First-principles data

Compound & Space group & Case & Method & Mean outward shift of the defect site's first shell of neighbours [Å] & Largest shift of a host atom [Å] \\
\hline
Rh₃Pt & P6₃/mmc, No. 194 & neutral platinum-site vacancy, 24 atoms per supercell & r2SCAN & -0.066 & 0.069 \\
Ba₂RuN₂ & I4/mmm, No. 139 & neutral nitrogen-site vacancy, 25 atoms per supercell & r2SCAN & 0.029 & 0.080 \\
Cs₅CuSb₂ & R3̄m, No. 166 & neutral antimony-site vacancy, 32 atoms per supercell & HSE06 & 0.211 & 0.418 \\
Pd7BiAs2 & Fmmm & neutral Pd vacancy (10-fold site), 30-atom cell & r2SCAN & -0.021 & 0.070 \\